First-principles data

crystal	case	theory	remark	vertical emission energy for radiative capture of a hole by the defect in charge state -5 [eV]
baddeleyite-type HfO2	Ir_{Hf} defect, spin state with total moment 1 μB for defect charge -4 and 0 μB for defect charge -5, metastable form of the defect at charge -5	DD-r2SCAN	one charge is never the lowest (negative U); an unsure charge correction; the host also self-traps holes; such values missed their lab check	4.43